DFT (PBEsol) run on monoclinic AlGaB2Sb3As (Pm) finished: polycrystalline shear modulus in the Voigt-Reuss-Hill approximation = 47.82 GPa, isotropic Young's modulus in the Voigt–Reuss–Hill (VRH) scheme = 118.2 GPa, highest Gamma-point phonon wavenumber of the calculated cell = 566.5 cm^-1, alloy formation enthalpy from the Pm parent compounds AlB3Sb3As and AlGa3Sb3As = 32.28 meV per atom, Poisson's ratio from the Hill-averaged bulk and shear moduli = 0.236, Vickers hardness predicted by an empirical model = 7.221 GPa
PET-OMAD-S (machine-learned potential) run on In4NSb2As (Pmm2) finished: polycrystalline shear modulus in the Voigt-Reuss-Hill approximation = 18.76 GPa, isotropic Young's modulus in the Voigt–Reuss–Hill (VRH) scheme = 50.53 GPa, highest Gamma-point phonon wavenumber of the calculated cell = 459.3 cm^-1, alloy formation enthalpy from the Pmm2 parent compounds In4NAs3 and In4NSb3 = 21.88 meV per atom, Poisson's ratio from the Hill-averaged bulk and shear moduli = 0.347, Vickers hardness predicted by an empirical model = 2.832 GPa